Simulation summary

VN(100)/Zn3Mo2O9(001) by r2SCAN+rVV10 with HSE06 band edges (remark: this method failed a lab check: a barrier's change between two metals on one substrate) → electron injection barrier 1.24 eV, hole injection barrier 3.17 eV